Simulation summary

CuRh5Y6(332) (space group Cmmm)
functional: r²SCAN
work function: 3.07 eV

Pt3CuIn2 (space group P6/mmm)
functional: r²SCAN
formation energy: -0.30 eV/atom

Heusler GaVNi2(110), spin polarization neglected
functional: r²SCAN
surface energy: 2.00 J/m2

Fe3Mn4Se8(01-12) (space group P-3m1)
functional: r²SCAN
surface energy: 0.52 J/m2

Co2MoTiGe2 (space group I-42d)
functional: HSE06
theoretical band gap: 1.33 eV

Be17Ru2 (space group R-3m)
functional: the RPA on the volume (on r2SCAN's orbitals)
volume by the RPA: 8.25 Å³ per atom

IrTiSi (space group Pnma)
functional: r²SCAN
volume: 14.5 Å³/atom

NiHfS3 (space group Pnma)
functional: r2SCAN+rVV10
density: 5.96 g/cm³
energy above competing phases: 40 meV/atom
cohesive energy: 5.41 eV/atom